First-principles data

We ran HSE06 hybrid DFT on V6RuPd (space group Pm-3) and found that its cell volume per atom is 13 Å^3/atom.
When Tl2HfBr6 (space group C2/m) is calculated with DD-RSH-CAM+SOC, the calculated E_gap is 5.0 eV.
When chlorine azide (N3Cl) (space group Cmc21) (at 8 gigapascals) is calculated with HSE06+D3, the lowest zone-centre optic mode frequency (negative when imaginary) is 98.30 cm^-1.
When Zr2NiZn (space group P4/mmm) is calculated with mBEEF, the cell volume per atom is 17 Å^3/atom.
We ran DFT (PBEsol) on stannite-type Cu2CdGeTe4 (at 0.5 gigapascals) (remark: without LO-TO splitting) and found that its maximum zone-center phonon frequency (no LO-TO splitting) is 223 cm^-1.
We ran PBEsol+U on Na2PtO2 (space group P-3m1) and found that its lowest zone-centre optic mode frequency (negative when imaginary) is 122.2 cm^-1.
We ran HSE06 hybrid DFT on IrPSe (space group P213) and found that its formation energy is -0.8 eV per atom.
When bismuth orthoniobate (BiNbO4) (space group Cmc21) is calculated with optB86b-vdW, the directionally averaged hole effective mass (harmonic mean) is 1.573 mₑ.